Simulation summary

* RaHgTeS [Cmc2$_{1}$]: vdW-DF-cx density 7.54 g/cc, ΔE vs. competing phases -20 meV/atom
* PdPt$_{2}$Ga$_{6}$ [P-3m1], wavelength: 633, thickness: 10: DFT-PBEsol C*$_{ab}$ 23, solar absorptance of a flat surface 24 %, luminous transmittance in daylight (10 nm film) 45 %, energy width of the hyperbolic regime 0.00 eV, reflectance difference between polarizations at 633 nm 1 points, volume-normalized absorption cross-section of a small spherical particle in water, averaged over λ = 400–700 nm 24.7 μm² per μm³
* Bi2NiTiO6 [R3]: r2SCAN+U maximum on-site magnetic moment 1.70 μ_B, saturation magnetisation μ_0M_s 0.00 T, energy of the lowest non-ferromagnetic order relative to the ferromagnetic state -1 meV per magnetic atom
* GaAl$_{3}$N$_{4}$ [Pm]: DFT-r2SCAN electron band mass 0.30 m₀
* TlAuCl4 [C2/c]: optB86b-vdW calculated E$_{g}$ 1.47 eV
* K$_{2}$SrCl$_{4}$ [I-42d]: r2SCAN+rVV10 E$_{f}$ -2.56 eV atom⁻¹
* TlAsTe$_{2}$ [R-3m]: HSE06+D3 magnetic moment 0.00 μB/atom
* NaBaCuO$_{3}$ [P2/m]: r2SCAN+rVV10 magnetic moment 0.00 μB/atom